Calculated properties

dissociation step [Co(C₆H₅O₂)(H₂O)₄]⁺ = [Co(C₆H₄O₂)(H₂O)₄] + H⁺ (aqueous), ligand, in any protonation state: catecholate by LC-ωPBE-D3(BJ)/SMD//B3LYP-D4 with no outer waters and a literature proton hydration energy (remark: the same calculation in ωB97M-V/SMD missed its lab check; the method's mean absolute error on like measurements is 4.1 log units) -> pKa at 25 °C 8.9